r2SCAN meta-GGA gives Li substituting for Ag in Sr7Ag3 [P63mc] (8.33% Li) a N(E) within ~0.4 eV of E_F of 0.860 states/eV per atom.
HSE06 hybrid DFT gives a neutral Co vacancy (11-fold site) in CaCo6Sb4 [P-6m2] (calculated in a cell of 33 atoms) a N(E) within ~0.4 eV of E_F of 0.212 states/eV per atom, a spin polarisation of the electronic states near the Fermi level of 41.73 %, a total magnetization of the cell of 27 Bohr magnetons and a maximum site-projected spin moment of 1.922 Bohr magnetons.
rMS-RPBEl predicts that Ag replacing Au in Ti4AuC2As [P-6m2] (1 in every 4 substituted) has a N(E) within ~0.4 eV of E_F of 0.616 states/eV per atom.
DFT (PBEsol) gives Sb substituting for Au in A15 V3Au [Pm-3n] (12.5% Sb) a N(E) within ~0.4 eV of E_F of 1.318 states/eV per atom.
DFT-LDA predicts that NbTi5C6 [P2/m] has a N(E) within ~0.4 eV of E_F of 0.227 states/eV per atom.
r2SCAN meta-GGA gives ordered Hf0.25Ti0.75TaCr [P2/m] a N(E) within ~0.4 eV of E_F of 0.936 states/eV per atom and an E_mix (ref. TiTaCr and HfTaCr, both Imma) of 5.960 meV atom⁻¹.
MS1 predicts that Y-124 [Cmmm] has a N(E) within ~0.4 eV of E_F of 0.207 states/eV per atom.
MS-PBEl gives RhAu8 [I4/mmm] a N(E) within ~0.4 eV of E_F of 0.584 states/eV per atom.
r²SCAN+SOC predicts that Ta2IrGa3 [P63/mmc] (remark: doubtful: the average over energy may be far from the value at the Fermi level itself, and can even change the other way) has a N(E) within ~0.4 eV of E_F of 0.462 states/eV per atom.
HSE06 hybrid DFT predicts that a neutral W interstitial in WTi2SnS8 [C2/m] (36-atom cell) has a N(E) within ~0.4 eV of E_F of 0.216 states/eV per atom.
DFT (PBEsol) predicts that N substituting for O (next to 1 Ru and 2 W) in RuWO5 [Amm2] (under -0.75% of biaxial strain in the (100) plane (on the ordered crystal's own axes), 5% N) has a N(E) within ~0.4 eV of E_F of 0.315 states/eV per atom.
mBEEF predicts that Hf5Ga [Cmmm] has a N(E) within ~0.4 eV of E_F of 0.994 states/eV per atom.